{"compound": "interstitially O-doped (111) twin boundary in MnP-type NiSi", "system": "solute coverage 0.88 atoms/nm²", "method": "r²SCAN", "remark": "not checked against measurements", "segregation energy from the same sort of site in bulk NiSi (negative if bound) (most stable site) [eV]": -1.97}